With r2SCAN, we obtain for sodium arsenide (Na3As) [P63/mmc] a formation energy of -0.55 eV atom⁻¹. As measured, it has a formation enthalpy of -217.7 kJ/mol.

With r2SCAN, we obtain for tavorite-type NaFeSO4F a mass density of 3.40 g/cc, an E_compound − E_competing phases of 24 meV per atom and a cohesive energy of 4.50 eV atom⁻¹.